formula; symmetry; case; functional; remark; result
gas-phase proton-transfer reaction HfCl₂F₂ + HF → HfClF₃ + HCl; -; -; transition-state theory with Eckart tunneling on ωB97M-V//ωB97X-D3(BJ); "this method missed its lab check on rates; overstated, as the saddle lies below the reactants"; "log10 of the high-pressure-limit rate constant (cm³ molecule⁻¹ s⁻¹) at 100 °C -11.9; log10 of the high-pressure-limit rate constant (cm³ molecule⁻¹ s⁻¹) at 200 °C -12.2; log10 of the high-pressure-limit rate constant (cm³ molecule⁻¹ s⁻¹) at 300 °C -12.3; log10 of the high-pressure-limit rate constant (cm³ molecule⁻¹ s⁻¹) at 400 °C -12.3"
bare zinc-blende ZnS(110); -; "Cl atom (in Cl3Si; bonded to Si; one of 2 alike) of reacted SiCl4 (split into Cl3Si (on S and Zn) and Cl (on Zn)), adsorbate coverage of 0.82 per nm²"; r2SCAN on r2SCAN+rVV10 geometries; other products may be lower; "Bader effective charge of chlorine in the ground state -0.73 e; Bader atomic charge q(Cl) in the core-hole final state, hole charge counted 0.04 e; increase in the adsorbate's Bader electron population with the core hole (an overestimate of the charge transfer) 0.24; highest minus lowest initial-state Cl 2p3/2 core-level shift (CLS) among like atoms 0.06 eV"
(101)-oriented alpha-cristobalite SiO₂ with 4.9 Q3 Si-OH surface sites per nm²; -; band of the bend of OH bonded to Hf and Si (one mode per cell) at the reacting site before the step O-HfCl3* + H2Se → O-HfCl2(SeH)* + HCl (earlier: HfCl4 binds at O-H and loses Cl as HCl), simulation cell of 1.6 nm²; DFT-PBEsol; "not checked against measurements; rough, from few k-points"; sum of the two in-plane components of the infrared intensity per cell 96 km/mol
zinc blende AlAs; F4̄3m; interstitial silver (Agᵢ) diffusion, path: the lowest for long-range travel, charge +1; DFT (r2SCAN); "a rival form or path lies close; not checked against measurements"; "migration volume (positive if pressure raises the barrier) 4.4 Å³; biaxial strain sensitivity of the activation energy for migration, (001) plane, tension positive -22 meV/%; lowest (signed) strain coefficient of the migration energy among orientations, under uniaxial tension along [110] -23 meV/%; (∂Em/∂ε)_max over orientations, uniaxial stress along [110], tension positive 1 meV/%"